First-principles data

formula; symmetry; functional; volume per atom [Å^3/atom]
InHf3Zr2N4; Cm; DFT (r2SCAN); 14.4
tetragonal magnesium actinium oxide MgAc2O4; No. 139; hybrid DFT (HSE06); 14.5